DFT results

Task: estimate the DFT-PBEsol result for RbGaGeBr5Cl (P1) (remark: doubtful: the cell and its end members may not have kept one structure).
Answer: formation energy referenced to the P312 phases of RbGaGeBr6 and RbGaGeCl6 -0.035 meV atom⁻¹

Task: estimate the PBEsol+D3(BJ) result for RbGaGeBrCl5 (P1, #1) (remark: doubtful: it includes the strain energy of another functional's geometry).
Answer: formation energy referenced to the P312 phases of RbGaGeBr6 and RbGaGeCl6 -2.690 meV atom⁻¹